Calculated properties

## InGa2AlAs4 (P3m1), neutral As vacancy (next to 3 Ga and 1 In), 32-atom cell, from the pure elements
PBE+D3(BJ) results
remark: doubtful: it includes the strain energy of another functional's geometry
E_f: 2.4 eV

## ordered Cd₀.₅Zn₀.₅SiO₃ (R3, rhombohedral), Va_Si⁰ (site 2 of 2), 40-atom supercell, elemental reference states
PET-OMat-S (machine-learned potential) results
E_f: 12.7 eV

## ZrTaB₂ (R-3m, rhombohedral), Va_Ta⁰, 28-atom supercell, elemental reference states
PET-OMat-S (machine-learned potential) results
E_f: 7.5 eV

## CuAu-ordered InGaSb2 (P-4m2), neutral In vacancy, 32-atom cell, from the pure elements
LDA results
remark: doubtful: it includes the strain energy of another functional's geometry
E_f: 2.8 eV

## 1T-platinum ditelluride, Va_Pt⁰, Te-rich environment, 27 atoms per supercell
PBE results
remark: doubtful: it includes the strain energy of another functional's geometry
E_f: 0.6 eV

## ordered MoS₀.₂₅Se₀.₂₅Te₁.₅, Te_Mo⁰ (next to 2 Mo, 1 Se and 5 Te) in a sheet, 24-atom supercell, elemental reference states
PBE results
remark: doubtful: it includes the strain energy of another functional's geometry
E_f: 3.1 eV

## rhombohedral germanium monotelluride, Va_Te⁰, Te-rich chemical potentials, 32 atoms per supercell, biaxial ε_∥ = +1% in (0001)
PBE results
remark: doubtful: it includes the strain energy of another functional's geometry
E_f: 1.9 eV

## WGe₂SiO₈ (Cmm2, orthorhombic), Va_O⁰ (site 2 of 4), 24-atom supercell, elemental reference states
PBE results
remark: doubtful: it includes the strain energy of another functional's geometry
E_f: 3.9 eV

## ordered Sc₀.₇₅In₀.₂₅N (C2/m, monoclinic), Va_N⁰ (next to 6 Sc), 32-atom supercell, elemental reference states
PBE results
E_f: 3.6 eV

## MnV₂O₆ (manganese(II) metavanadate) (C2/m, monoclinic), Oᵢ⁰, 27-atom supercell, elemental reference states
LDA results
remark: doubtful: it includes the strain energy of another functional's geometry
E_f: 0.9 eV

## RuNiAl3 (I4mm), neutral Al vacancy (next to 2 Al, 4 Ni and 4 Ru), 25-atom cell, from the pure elements
PET-OMat-S (machine-learned potential) results
E_f: 3.0 eV

## ordered Hf₃TaTe₀.₅S₀.₅Se₇, Va_Hf⁰ (site 3 of 4) in a sheet, 24-atom supercell, elemental reference states
PBE results
E_f: 4.9 eV

## ordered Sn₀.₃₇₅Si₀.₁₂₅Ge₀.₅ (P3m1, trigonal), Va_Ge⁰ (site 3 of 4), 32-atom supercell, elemental reference states
PET-OMAD-S (machine-learned potential) results
E_f: 1.7 eV

## ordered Sn₀.₂₅Si₀.₂₅Ge₀.₅ (R3m, rhombohedral), Va_Ge⁰ (next to 3 Si and 1 Sn), 28-atom supercell, elemental reference states
PBE results
E_f: 1.4 eV

## ordered Sn₀.₇₅Si₀.₂₅O₂ (Cmmm, orthorhombic), Va_O⁰ (next to 3 Sn), 24-atom supercell, elemental reference states
PBE results
E_f: 3.9 eV

## Hf₂Ta₃C₅ (C2/m, monoclinic), Va_Hf⁰, 30-atom supercell, elemental reference states
optB86b-vdW results
remark: doubtful: it includes the strain energy of another functional's geometry
E_f: 6.1 eV

## LaY3O6 (P3m1), neutral O interstitial, 30-atom cell, from the pure elements
MACE-MPA-0 (machine-learned potential) results
E_f: 0.2 eV

## Zn₂PI, Va_I⁰ in a sheet, 36-atom supercell, elemental reference states
PET-OMat-S (machine-learned potential) results
E_f: 2.5 eV

## Hf₂CSn MAX phase, Va_Hf⁰, 32-atom supercell, elemental reference states
r²SCAN results
E_f: 3.7 eV

## Cd5ZnSe3Te3 (Cm), neutral Se vacancy (site 2 of 3), 36-atom cell, from the pure elements
r²SCAN results
E_f: 2.9 eV

## TiSiO₄ (titanium orthosilicate) (Pnc2, orthorhombic), Va_O⁰ (next to 1 Si and 2 Ti), 24-atom supercell, elemental reference states
WC results
E_f: 5.9 eV

## ordered Hf₀.₅Ti₁.₅CN (Pmm2, orthorhombic), Va_C⁰ (next to 6 Ti), 32-atom supercell, elemental reference states
PBEsol results
E_f: 1.2 eV

## Ge₂Si (C2/m, monoclinic), Ge_Si⁰ (next to 2 Ge and 2 Si), Si-rich environment, 36 atoms per supercell
PBEsol results
E_f: 0.0 eV

## Hf2WTiO8 (Cmmm), neutral Hf vacancy, 24-atom cell, from the pure elements
LDA results
remark: doubtful
E_f: 5.6 eV

## ordered Sn₀.₂Si₀.₁Ge₀.₇ (Cm, monoclinic), Va_Ge⁰ (site 7 of 7), 30-atom supercell, elemental reference states
LDA results
remark: doubtful: it includes the strain energy of another functional's geometry
E_f: 3.1 eV

## MoTe₂ (molybdenum(IV) telluride), Va_Te⁰ (site 2 of 2) in a sheet, Te-rich environment, 36 atoms per supercell
PBE results
E_f: 1.7 eV

## ordered CuGa₀.₅Al₀.₅O₂ (P-3m1, trigonal), Cu_Ga⁰, in-plane strain: -1.2% biaxial, plane: (0001), cell size: 32 atoms, μ_i = μ_i(pure element)
PBEsol results
E_f: 3.4 eV

## FeB-type titanium monosilicide (Pnma, orthorhombic), Va_Ti⁰, Si-rich environment, 32 atoms per supercell
PBE results
E_f: 1.7 eV

## delta-AuSn (P6₃/mmc, hexagonal), Bᵢ⁰, Au-rich environment, 32 atoms per supercell
PBE results
E_f: 2.7 eV

## W2S3Se (P-6m2), neutral W vacancy (site 3 of 3), 36-atom cell, from the pure elements
r2SCAN+rVV10 results
remark: doubtful: it includes the strain energy of another functional's geometry
E_f: 6.3 eV

## Cu₂As (P4/nmm, tetragonal), Va_As⁰, Cu-rich environment, 24 atoms per supercell
r2SCAN+rVV10 results
remark: doubtful: it includes the strain energy of another functional's geometry
E_f: 1.5 eV

## Cs2SnI6 (Fm-3m), neutral Cs vacancy, 36-atom cell, from the pure elements
vdW-DF-cx results
remark: doubtful: it includes the strain energy of another functional's geometry
E_f: 5.2 eV